Computed values

crystal; symmetry; system; functional; remark; formation energy relative to that of N's most stable site (extreme Pd-rich limit, where a native defect costs no energy) [eV]; formation energy relative to that of N's most stable site (extreme Al-rich limit, where a native defect costs no energy) [eV]; formation energy relative to that of N's most stable site (chemical potentials midway between their two extremes) [eV]
Al3Pd2; P-3m1; N_i–V_Al, vacancy on the 1a Al site; GGA-PBEsol; "not checked against measurements; a lower pair with a displaced host atom isn't counted; only metastable, as the same atoms are lower as a pair"; 2.29; 3.46; 2.71